Simulation summary

Task: estimate the ωB97M-V with measured sublimation enthalpies and rev-vdW-DF2's formation energy of the solid result for the overall reaction TiI4(g) + 6 SiH2Cl2(g) = TiSi2(s) + 4 SiHCl3(g) + 2 H2(g) + 4 HI(g) (remark: this method missed its lab check).
Answer: ΔH(298 K) of reaction 0.88 eV

Task: estimate the ωB97M-V with measured sublimation enthalpies result for the reaction Mo(N(CH3)2)4(g) + 2 CH3CH2I(g) → Mo(s) + HN(CH3)2(g) + 2 CH2CHI(g) + 2 C2H6(g) + 2 CH2NH(g) + NH3(g) (remark: this method missed its lab check).
Answer: ΔH(298 K) of reaction 0.82 eV